reaction RuCl(CO)* → RuCl* + CO* on Ru/Si-terminated CsCl-type RuSi(110) / rev-vdW-DF2 (remark: this method puts whole depositions too far uphill) / energy change of the surface reaction, each species adsorbed on its own 0.25 eV